First-principles data

Task: estimate the DFT (PBE) result for AlAs<sub>2</sub>B<sub>5</sub>P<sub>4</sub> (No. 8).
Answer: calculated smallest direct gap 1.517 eV

Q: What does DFT (PBEsol) give for Be<sub>2</sub>Na<sub>2</sub>O<sub>3</sub> (No. 14) (+2.25% shear strain between [001] and [010]) (remark: without LO-TO splitting)?
A: The top optical phonon is 823 cm-1.

Q: What does DFT-LDA give for TiHf3C3N (R3m) (+0.5% biaxial strain in the (0001) plane)?
A: The calculated band gap is 0.00 eV.

Q: What does r2SCAN meta-GGA give for InNTi<sub>2</sub> MAX phase (-2.25% uniaxial strain along [11-20])?
A: The lattice constant c is 14.14 Å, the density is 6.577 g/cm³, the mean distance to the nearest neighbour is 2.307 Å, the shortest distance from Ti to its first shell of neighbours is 2.084 Å, the longest distance from Ti to its first shell of neighbours is 2.108 Å and the mean transverse strain is 0.518 %.
Measurements on unstrained InNTi2 (hexagonal, P63/mmc) find a = 3.07, c = 13.97 Å and a density of 6.54 g/cm³ (X-ray density).

Q: What does PBE+U give for CoMn<sub>2</sub>NaO<sub>6</sub> (No. 12)?
A: The largest spin moment on one atom is 3.160 μB.

Q: What does DFT (PBE) give for Cd<sub>2</sub>MnTe<sub>4</sub>Zn (No. 8)?
A: The hole mass (harmonic mean over directions) is 0.160 m_e.

Q: What does MACE-MPA-0 (machine-learned potential) give for CdHgSe<sub>2</sub> (No. 156) (remark: without LO-TO splitting)?
A: The top optical phonon is 160 cm-1.

Task: estimate the DFT (PBE) result for TaNbAsP (Imm2) (at 7.5 GPa) (remark: doubtful).
Answer: mean Fermi velocity 3.293 10⁵ m/s